{"formula": "InAl3O6", "sg": "Cm", "case": "+0.8% biaxial strain in the (010) plane", "xc": "MACE-MPA-0 (machine-learned potential)", "E(ε) − E(0) [meV/atom]": 1.433, "average in-plane stress (tensile positive) [GPa]": 2.616}
{"formula": "sodium niobate", "sg": "Pna2_1, No. 33", "case": "(001) in-plane biaxial strain of +1.5%", "xc": "LDA", "cell parameter a [Å]": 5.519, "b lattice parameter [Å]": 5.441, "density ρ [g/cm³]": 4.729, "lab value": "unstrained NaNbO3 (natroniobite): density = 4.4 g/cm³ (natural mineral)"}
{"formula": "GaSe", "case": "sheet, +2.25% biaxial strain in its plane", "xc": "SCAN", "E_vac − E_CBM [eV]": 4.11}
{"formula": "TiZn2GeO6", "sg": "R3, No. 146", "xc": "PBEsol+U", "remark": "doubtful", "electron effective mass [m0]": 0.45}
{"formula": "In4Se3S", "sg": "P3m1", "xc": "LDA", "electron effective mass [m0]": 0.06}
{"formula": "Ga2InYO6", "sg": "R32, No. 155", "xc": "PBEsol", "calculated E_g (direct) [eV]": 1.971}
{"formula": "FeCuK2F6", "sg": "P4/mmm, No. 123", "xc": "PBEsol", "calculated bandgap energy [eV]": 0.00}
{"formula": "BiInTe3", "case": "sheet", "xc": "HSE06+D4", "remark": "doubtful", "IP [eV]": 5.51}